Calculated properties

Formula & Case & Functional & Remark & Infrared intensity I$_⊥$ (per cell, field perpendicular to the surface plane) [km/mol] \\
\hline
α-cristobalite SiO2(101) with 4.9 single silanols per nm² & band of the N-C stretch of CH2 bonded to C and N (mixed with the rock of CH3 bonded to C; the lower in wavenumber of 2 such; one mode per cell) at the reacting site after the step O-H* + Hf(NEtMe)4 → O-Hf(NEtMe)3* + HNEtMe, 1.6 nm² cell & rev-vdW-DF2 & not checked against measurements; the product may have lower forms & 61 \\
Si(110) surface with all other sites capped by H & band of the Ge-H stretch of GeH bonded to three Si (one mode per cell) at the reacting site before the step Cl* + H* → HCl(g) (at two bonded surface atoms (Si-Cl and Ge-H)), 1.3 nm² cell & rev-vdW-DF2 & not checked against measurements & 11 \\